Simulation summary

r²SCAN+rVV10 predicts that (001)-oriented polar orthorhombic Hf0.5Zr0.5O2 (space group Pca2_1) between short-circuited (110)-oriented tungsten electrodes (film of 8 cation layers, cation-ordered alloy, lattice-matched bcc W, sharp interfaces and a single domain, cubic fluorite as the P = 0 reference, upward polarization, one extra O atom between bottom-counted cation planes 1 and 2, areal density (1/79) Å⁻², no net charge in the cell, plane numbering starting at the interface P points away from) (remark: not checked against measurements) has a defect-induced band shift relative to the Fermi level in cation plane 7 of 0.19 eV and a defect-induced band shift relative to the Fermi level in cation plane 8 of -0.01 eV.
r²SCAN+rVV10 predicts that the RuO2/AlN/RuO2 stack in short circuit ((0001)-oriented wurtzite film, O-terminated (101) electrodes) (8 cation planes thick, rutile RuO2 strained to fit the film, single domain, polarized from bottom to top, with one N moved from the film's outermost layer into the electrode at the bottom interface, one per 50 Å², neutral cell, planes counted from the interface that the polarization points away from) (remark: not checked against measurements; an electrode reconstructed; the vacancy moved or changed its form; the defect may be spread over several sites) has a defect-induced band shift relative to the Fermi level in cation plane 7 of 0.07 eV and a defect-induced band shift relative to the Fermi level in cation plane 8 of 0.02 eV.